Computed values

According to DFT (r2SCAN), HP-ErAgSn has a Re ε$_r$ at 633 nm wavelength of 9.7 and an absorptive part ε$_2$ of the complex permittivity for 633 nm light of 19.
At the DFT (r2SCAN) level, jadeite (NaAlSi2O6) (C2/c) shows an average QTAIM atomic volume of Na of 7.6 Å³, an average QTAIM atomic volume of Al of 3.3 Å³, an average QTAIM atomic volume of Si of 2.7 Å³ and an average QTAIM atomic volume of O of 14.1 Å³.
According to r2SCAN shifted to the HSE06 gap, KPaTeO$_6$ (P-31c, No. 163) has a refractive index for 589 nm light polarised normal to the c axis of 1.88 and a refractive index n in the crystallographic c direction at λ = 589 nm of 1.71.
At the DFT (r2SCAN) level, LaGdS3 (Pnma) shows a largest on-site spin moment (sphere-integrated) of 6.97 μ_B and a ΔE (lowest non-altermagnetic order minus lowest altermagnetic order) of -1.3 meV per magnetic atom.
According to hybrid DFT (HSE06), K$_3$Ag$_3$MgBr$_8$ (R-3m, No. 166) has a calculated band gap E$_g$ of 3.86 eV.
According to r2SCAN+rVV10, Ba$_2$MgAlTe$_5$ (Cmc2$_1$, No. 36) has a Bader partial charge averaged over Ba sites of 1.39 e, a Bader partial charge averaged over Mg sites of 1.63 e, a Bader partial charge averaged over Al sites of 1.95 e and a Bader partial charge averaged over Te sites of -1.27 e.
According to DFT (r2SCAN), Sc$_3$IrIn$_3$Sn$_2$ (P-62m, No. 189) has an ε″ (interband, 0.5 eV) of 10, an ε″ (interband, 0.75 eV) of 8.7, an ε″ (interband, 1 eV) of 15, an ε″ (interband, 1.25 eV) of 19, an ε″ (interband, 1.5 eV) of 23 and an ε″ (interband, 2 eV) of 18.
At the DFT (r2SCAN) level, Sc$_4$Ru$_3$Sn (R-3m, No. 166) shows a reflectance dip wavelength of 440 nm and a reflectivity at the bottom of the spectral dip of 40 %.
At the DFT (r2SCAN) level, SrCaZrTiO6 (F-43m) shows an EFG V$_{zz}$ (Sr) of 0.00 ×10²¹ V/m², an EFG V$_{zz}$ (Ca) of 0.00 ×10²¹ V/m², an EFG V$_{zz}$ (Zr) of 0.00 ×10²¹ V/m², an EFG V$_{zz}$ (Ti) of 0.00 ×10²¹ V/m², an EFG V$_{zz}$ (O) of 1.02 ×10²¹ V/m² and an EFG asymmetry parameter η at the O site of 0.64.
According to DFT (r2SCAN), KRhF$_6$ (R-3, No. 148) has an atomic volume of 14.3 Å³ per atom.
According to DFT (r2SCAN), KCa7Si3O12F3 (P31c) has an effective hole mass parallel to the ab plane of 37 m₀ and a hole effective mass along [001] of 6.2 m₀.
At the DFT (r2SCAN) level, CaScAs (P4/nmm) shows a nearest-neighbour Sc–As distance of 2.90 Å and a nearest-neighbour Ca–As distance of 3.09 Å.
At the DFT (r2SCAN) level, LaMgNiCd (Cmc2$_1$, No. 36) shows a spectral reflectance R(λ) at 450 nm of 59 %, a spectral reflectance R(λ) at 550 nm of 61 %, a spectral reflectance R(λ) at 633 nm of 57 % and a spectral reflectance R(λ) at 650 nm of 56 %.
According to DFT (r2SCAN), Sc$_2$Ir$_6$P (Fm-3m, No. 225) has a DOS at the Fermi level of 0.42 per eV per atom.
At the DFT (r2SCAN) level, ScZrMn$_4$ (F-43m, No. 216) shows an ε″ (interband, 0.5 eV) of 41, an ε″ (interband, 0.75 eV) of 42, an ε″ (interband, 1 eV) of 48, an ε″ (interband, 1.25 eV) of 39, an ε″ (interband, 1.5 eV) of 29 and an ε″ (interband, 2 eV) of 20.
According to DFT (r2SCAN), NiAs-type CoS (P6$_3$/mmc, No. 194) has a L* (CIELAB colour) of 75, a colour parameter a* of -3, a CIELAB b* of 2 and a chroma (C*$_{ab}$) of 3.